InGaZnO₄ (amorphous, initially bare) after HF adsorption to a surface coverage of 6.0 per square nanometer, removal of one surface atom as GaF3(g), 1.16 nm² supercell | r2SCAN+rVV10 (remark: not checked against measurements; a rebuilt layer, which a real surface needn't reach; an upper bound; one patch of a glass that a learned potential made) | ΔE_removal at the most favorable site found, with any ligands drawn from the surface 4.76 eV
AlP (space group No. 216), Al-site Be at the (111) ISF, charge state -1, relative to its bulk site on the lower-energy side of the polar fault | PBEsol on rescaled r2SCAN geometries (VASP) (remark: not checked against measurements; uncertain by about 0.005 eV from the potential step across the fault) | site energy ΔE in a hexagonal (h) stacking environment, 0.4 Å from the centre of the planar defect towards the cation-terminated face 0.049 eV | E_site (hexagonal stacking, 2.8 Å from the fault midplane toward the anion face) 0.022 eV | site energy at 5.9 Å from the fault center toward the anion face (cubic stacking) -0.001 eV